First-principles data

crystal  symmetry  functional  orientation-averaged electron mobility at 300 K [cm2/V·s]  directionally averaged hole mobility at 300 K [cm2/V·s]
MgIn2GeN4  Pm, no. 6  PBEsol on HSE06 bands + SOC  1060  36.19